(010)-oriented MnO6SbV surface (Pbcn), terminated by 2 O over Mn; r2SCAN+U; surface energy per unit area: 0.66 J/m²
(0001)-oriented B2BaS4 surface (R-3c), terminated by Ba over 3 S; r2SCAN+rVV10; surface energy per unit area: 0.30 J/m²
K2Mn(SO4)2·2H2O (P-1), (100) surface, ending in O over O, O and H; r2SCAN+U; surface energy per unit area: 0.31 J/m²
(110)-oriented TiW5 surface (Cmmm), terminated by half a layer of Ti over W; r2SCAN; surface energy per unit area: 3.57 J/m²
(111)-oriented In5Th3 surface (Cmcm), terminated by Th over Th and 3 In; r2SCAN; surface energy per unit area: 1.09 J/m²
(11-20)-oriented Ca3CoIrO6 surface (R-3c), terminated by 2 Ca over 2 O; r2SCAN; surface energy per unit area: 1.02 J/m²
(11-20)-oriented 2H-AgFeO2 surface (P6_3/mmc), terminated by AgFeO2 over AgFeO2; r2SCAN+U; surface energy per unit area: 1.03 J/m²
(001)-oriented Ba2BiCu2S5 surface (C2/m), terminated by half a layer of Bi over S; r2SCAN; surface energy per unit area: 0.41 J/m²
(41-50)-oriented BaCN2 surface (R-3c), terminated by N over BaC (out of BaCN), half a layer of N, Ba, C, N (out of BaCN), BaC and N; r2SCAN; surface energy per unit area: 0.25 J/m²
(0001)-oriented rhombohedral FOY surface (R-3m), terminated by F over Y; r2SCAN; surface energy per unit area: 0.52 J/m²
(021)-oriented CsO6UV surface (P2_1/c), terminated by O (out of CsUV2O9) over CsUV2O8 (out of CsUV2O9) and O; r2SCAN; surface energy per unit area: 0.54 J/m²
LaRhIn5 (P4/mmm), (101) surface, ending in half a plane of La over In; r2SCAN; surface energy per unit area: 1.01 J/m²